First-principles data

According to DFT (r2SCAN), the (21-30) surface of Li6Ni2CuN3 [P-31m, #162] has a work function of 2.50 eV.

At the DFT (r2SCAN) level, the (11-20) surface of Li2VMo3N6 [P63/mcm, #193] shows a work function of 3.73 eV.